DFT results

r²SCAN gives Mn2FeB2 in Cmmm a mean Mn Bader volume of 9.4 Å3, a mean Fe Bader volume of 11.4 Å3 and a mean B Bader volume of 7.6 Å3.
r²SCAN gives Bi6NbO12 in #148 an elastic stiffness C11 of 118 GPa, an elastic stiffness C12 of 63.1 GPa, an elastic stiffness C13 of 40.7 GPa, an elastic stiffness C33 of 165 GPa, an elastic stiffness C44 of 29.9 GPa and an elastic stiffness C14 of 12.2 GPa.
r²SCAN shifted to the HSE06 gap gives ZnS2O7 in #2 a refractive index at 589 nm for light polarized at 43° to b of 1.60, a refractive index n for 589 nm light polarised at 36° to the c axis of 1.61 and a refractive index n at 33° from [100] (λ = 589 nm) of 1.61.
r²SCAN+rVV10 gives BS2F3 in #15 a ΔHf of -2.0 eV atom⁻¹.
r²SCAN gives Mg2In in #2 an incompressibility of 45 GPa.
r²SCAN predicts that Y11Cu4Al9 in Cmmm has a magnetic moment of 0.0 μ_B/atom.
r²SCAN predicts that ZrPtIn in #190 has an elastic stiffness C11 of 253 GPa, an elastic stiffness C12 of 114 GPa, an elastic stiffness C13 of 111 GPa, an elastic stiffness C33 of 202 GPa and an elastic stiffness C44 of 84.6 GPa.
r²SCAN+rVV10 shifted to the HSE06 gap predicts that anti-K2NiF4-type Sr4P2O has a n∞ of 2.51, a high-frequency relative permittivity of 6.28, a refractive index n (λ = 589 nm) of 2.91, a Δn (long-wavelength limit) of 0.084, a refractive-index anisotropy at 589 nm of 0.299 and a direct-transition absorption onset at α = 1 × 10⁴ cm⁻¹ of 1.99 eV.
HSE06 gives CsKNbF6 in #163 a theoretical minimum direct energy gap of 2.44 eV.
r²SCAN predicts that Sc6CuAu5 in #65 has an electric field gradient Vzz at Cu of 0.74 ×10²¹ V/m², a quadrupole asymmetry parameter for copper of 0.02, a Cu quadrupolar coupling constant CQ (absolute value) of 3.95 MHz and a frequency of the uppermost Cu NQR line of 1.97 MHz.
r²SCAN predicts that Ta2NbMo in #225 has a reflectance dip wavelength of 540 nm and a minimum reflectance of the dip of 49 %.
r²SCAN gives La6AgIn5 in #65 an ε″ (interband, 3 eV) of 10 and an ε″ (interband, 5 eV) of 5.3.